DFT results

We ran HSE06 on an O vacancy near the interface between amorphous Al2O3 and bixbyite In2O3(001), Al2O3 on top (at a depth of 0.0 Å in amorphous Al2O3 from interface 2, with 2 Al and 2 In nearest neighbors) (remark: one site in one model; a metastable level; the defect moves or rebonds away from this site; a nearby site is lower; a lower state of another sort isn't counted; not converged with the cell's size; this method missed its lab check) and found that its +1/0 transition level above the VBM of bixbyite In2O3 is 2.30 eV, its transition level below conduction band of bixbyite In2O3 (+1/0) is 0.30 eV, its Fermi level above the amorphous Al2O3 VBM at which charge states +1 and 0 have equal formation energy is 1.83 eV and its CTL (+1/0) depth below the a-Al2O3 CBM is 3.60 eV.